With r2SCAN+rVV10, we obtain for the reaction Hf(acac)* + F* + Sn(acac)2(g) → Hf(acac)2* + SnF(acac)(g) at a top Hf atom (originally bonded to 6 F) on (100) HfF$_{4}$ surface (periodic surface cell, 1.52 nm² in area) (remark: not checked against measurements; a state may be metastable) a reaction energy of ligand uptake of -0.39 eV.
Calculations on the reaction Hf* + pyridine(g) → Hf(py)* (py = pyridine) at a top Hf atom (originally bonded to already come out onto the surface, 6.3 Å from its site, and has 6 F) on fluorinated monoclinic HfO2(-111), with 18.3 F per nm² (in a rebuilt form of the surface, 1.31 nm² cell) with rev-vdW-DF2//r2SCAN+rVV10 (remark: not checked against measurements; the surface has many rebuilt forms, and lower ones may exist; the surface is metastable, as it has a lower form) yield a reaction energy of ligand uptake of -1.46 eV.
With r2SCAN+rVV10, we obtain for the reaction Al(acac)* + F* + Sn(acac)2(g) → Al(acac)2* + SnF(acac)(g) at the added Al atom (originally bonded to 5 F) on defective α-AlF$_{3}$(01$\bar{1}$2) surface with one AlF$_{3}$ added as an ad-unit (periodic surface cell, 1.92 nm² in area) (remark: not checked against measurements; a state may be metastable) a reaction energy of ligand uptake of -0.80 eV.
With RPBE//r2SCAN+rVV10, we obtain for the reaction Zr* + F* + HCl(g) → ZrCl* + HF(g) at a top Zr atom (originally bonded to 6 F) on β-ZrF$_{4}$ ($\bar{1}$11) surface (periodic surface cell, 1.80 nm² in area) (remark: not checked against measurements) a reaction energy of ligand uptake of 0.35 eV.
With RPBE//r2SCAN+rVV10, we obtain for the reaction Mn* + Cl* + CH4(g) → Mn(CH3)* + HCl(g) at a top Mn atom (originally bonded to 5 Cl) on (10$\bar{1}$4) MnCl$_{2}$ surface (periodic surface cell, 1.58 nm² in area) (remark: not checked against measurements) a reaction energy of ligand uptake of 2.57 eV.
With HSE06-D3(BJ)//r2SCAN+rVV10, we obtain for the reaction LaCl* + F* + SiCl4(g) → LaCl2* + SiFCl3(g) at a top La atom (originally bonded to 9 F) on LaF3(0001) (1.33 nm² cell) (remark: not checked against measurements) a reaction energy of ligand uptake of -0.72 eV.
With ωB97M-V//r2SCAN+rVV10, we obtain for the reaction Zr(OCH3)* + F* + Si(CH3)3(OCH3)(g) → Zr(OCH3)2* + SiF(CH3)3(g) at a top Zr atom (originally bonded to already come out onto the surface, 6.4 Å from its site, and has 6 F) on fluorinated monoclinic ZrO2(-111), with 18.0 F per nm² (in a rebuilt form of the surface, 1.33 nm² cell) (remark: not checked against measurements; includes a rearrangement of the surface; the surface has many rebuilt forms, and lower ones may exist; the surface is metastable, as it has a lower form) a reaction energy of ligand uptake of -0.61 eV.
With r2SCAN+rVV10, we obtain for the reaction La* + Cl* + Hhfac(g) → La(hfac)* + HCl(g) at a top La atom (originally bonded to 8 Cl) on (10$\bar{1}$0) LaCl$_{3}$ surface (periodic surface cell, 1.96 nm² in area) (remark: not checked against measurements) a reaction energy of ligand uptake of -0.20 eV.